Calculated properties

methylated amorphous SiO2 (a model of SiOCH), with 2.8 Si-CH3 and 1.4 OH per nm², carrying the product of Ru(chd)(CO)3 → Ru(chd)(CO)2* + CO, H2 adsorbed, supercell area 1.45 nm², p$_{gas}$ = 10 Pa
functional: transition-state theory on HSE06-D3(BJ)//r2SCAN+rVV10
remark: not checked against measurements; one patch of a glass that a learned potential made; the slab may have a lower form
log10 of the equilibrium fractional coverage by the intact molecule, ignoring reactions (250 °C): -6.9

amorphous Al$_2$O$_3$ with 7.2×10¹⁴ OH/cm², Mo(CO)6 adsorbed on a full inhibitor layer of butanoic acid (bound by nPrCOOH + OH* → C4H7O2* + H2O; 4.5 per nm²), supercell area 1.11 nm², p$_{gas}$ = 10 Pa
functional: transition-state theory on rev-vdW-DF2//r2SCAN+rVV10
remark: not checked against measurements; one patch of a glass that a learned potential made; the slab has a lower form; with estimated vibrations
log10 of the equilibrium fractional coverage by the intact molecule, ignoring reactions (250 °C): -9.3

clean Mo(110) surface, HfCl4 adsorbed on a full inhibitor layer of (dimethylamino)trimethylsilane (bound by SiMe3(NMe2) → SiC5H14N* + ½ H2; 2.0 per nm²), supercell area 1.54 nm², p$_{gas}$ = 10 Pa
functional: transition-state theory on rev-vdW-DF2//r2SCAN+rVV10
remark: not checked against measurements; it binds more strongly between the inhibitors; with estimated vibrations
log10 of the equilibrium fractional coverage by the intact molecule, ignoring reactions (250 °C): -9.9

clean W(110) surface, bis(cyclopentadienyl)dimethylhafnium adsorbed on a full inhibitor layer of butylphosphonic acid (bound by BuPO3H2 → PC4H10O3* + ½ H2; 5.4 per nm²), less one molecule per cell,, supercell area 1.48 nm², p$_{gas}$ = 10 Pa
functional: transition-state theory on rev-vdW-DF2//r2SCAN+rVV10
remark: not checked against measurements; its electronic state is in doubt; the reference layer relaxed to a lower form; with estimated vibrations
log10 of the equilibrium fractional coverage by the intact molecule, ignoring reactions (250 °C): -10.4

clean Ru(0001) surface, tetrakis(dimethylamido)hafnium adsorbed on a full inhibitor layer of trichloro(propyl)silane (bound by Si(nPr)Cl3 → SiC3H7Cl* + 2 Cl*; 1.3 per nm²), less one molecule per cell,, supercell area 1.57 nm², p$_{gas}$ = 10 Pa
functional: transition-state theory on r2SCAN+rVV10
remark: not checked against measurements; the inhibitors move aside, over an unknown barrier; with estimated vibrations
log10 of the equilibrium fractional coverage by the intact molecule, ignoring reactions (250 °C): 0.0

amorphous HfO2 with 6.7 OH per nm², methoxo(methyl)bis(methylcyclopentadienyl)hafnium adsorbed on a full inhibitor layer of trimethoxy(propyl)silane (bound by Si(nPr)(OMe)3 + H* → SiC5H13O2* + CH4O; 2.5 per nm²), 1.19 nm² cell, gas at 10 Pa
functional: transition-state theory on r2SCAN+rVV10
remark: not checked against measurements; one patch of a glass that a learned potential made; with estimated vibrations
log10 of the equilibrium fractional coverage by the intact molecule, ignoring reactions (250 °C): -7.8

β-Si3N4(0001) with 6.0 OH and 6.0 NH per nm², bis(ethylcyclopentadienyl)ruthenium adsorbed on a full inhibitor layer of (dimethylamino)trimethylsilane (bound by SiMe3(NMe2) + H* → SiC3H9* + C2H7N; 2.0 per nm²), less one molecule per cell,, 1.50 nm² cell, gas at 10 Pa
functional: transition-state theory on r2SCAN+rVV10
remark: not checked against measurements; the slab has a lower form; with estimated vibrations
log10 of the equilibrium fractional coverage by the intact molecule, ignoring reactions (250 °C): -4.5

bare Co(0001), trimethylaluminium adsorbed, 0.84 nm² cell, gas at 10 Pa
functional: transition-state theory on optB88-vdW//r2SCAN+rVV10
remark: not checked against measurements; a lower, reacted state exists; the adsorbed molecule has a nearly broken bond
log10 of the equilibrium fractional coverage by the intact molecule, ignoring reactions (250 °C): -1.7

clean TiN(100) surface, MoCl5 adsorbed on a full inhibitor layer of butylphosphonic acid (bound by BuPO3H2 → PC4H10O3* + ½ H2; 5.6 per nm²), less one molecule per cell,, supercell area 1.78 nm², p$_{gas}$ = 10 Pa
functional: transition-state theory on r2SCAN+rVV10
remark: not checked against measurements; each molecule is taken to wait as the bound ion; the adsorbed precursor is ionized, so this holds only at about one per cell; with estimated vibrations
log10 of the equilibrium fractional coverage by the intact molecule, ignoring reactions (400 °C): -0.9

clean TiC(100) surface, MoO2Cl2 adsorbed, supercell area 1.21 nm², p$_{gas}$ = 10 Pa
functional: transition-state theory on optB88-vdW//r2SCAN+rVV10
remark: not checked against measurements
log10 of the equilibrium fractional coverage by the intact molecule, ignoring reactions (250 °C): 0.0

clean Cu(111) surface, methoxo(methyl)bis(methylcyclopentadienyl)hafnium adsorbed on a full inhibitor layer of acetylacetone (enol) (bound by Hacac → C5H7O2* + ½ H2; 2.7 per nm²), supercell area 1.48 nm², p$_{gas}$ = 10 Pa
functional: transition-state theory on optB88-vdW//r2SCAN+rVV10
remark: not checked against measurements; the inhibitors move aside, over an unknown barrier; with estimated vibrations
log10 of the equilibrium fractional coverage by the intact molecule, ignoring reactions (250 °C): -7.8

amorphous InGaZnO$_4$ with 6.9×10¹⁴ OH/cm², Mo(CO)6 adsorbed, supercell area 1.16 nm², p$_{gas}$ = 10 Pa
functional: transition-state theory on r2SCAN+rVV10
remark: not checked against measurements; one patch of a glass that a learned potential made; the slab has a lower form
log10 of the equilibrium fractional coverage by the intact molecule, ignoring reactions (250 °C): -6.7